DFT results

r²SCAN+rVV10 run on hexagonal Ir2 Sb1 Sn1 [P-6m2] finished: E_form = -0.26 eV per atom
r²SCAN+rVV10 run on rhombohedral Ge5 Se4 Te1 [R3m] finished: E_form = -0.15 eV per atom
r²SCAN run on Cr2GaC [P63/mmc] finished: E_form = -0.10 eV per atom
GGA-PBEsol run on cubic N1 Rh2 Zr4 [Fd-3m] finished: E_form = -1.06 eV per atom
r²SCAN+U run on CaTiO3 [R-3] finished: E_form = -3.41 eV per atom [experiment: CaTiO3 (Pnma): formation enthalpy = -1660.6 kJ/mol (298 K)]
r²SCAN run on MgAl2O4 spinel finished: E_form = -3.27 eV per atom [experiment: formation enthalpy = -2300.3 kJ/mol (spinel, 298 K, assessed for consistency with phase equilibria)]
r²SCAN run on La2InO2 [Cmcm], no spin finished: E_form = -2.62 eV per atom
HSE run on chrysoberyl (BeAl2O4) finished: E_form = -3.09 eV per atom [experiment: formation enthalpy = -2298.5 kJ/mol (chrysoberyl, 298 K)]